Compound  Space group  Functional  Computed lowest direct bandgap [eV]  Harmonic average of the effective mass of holes over crystal directions [m₀]
ordered Hf₀.₅Zr₀.₅S₂  P3̄m1, no. 164  HISS+SOC  2.788  0.781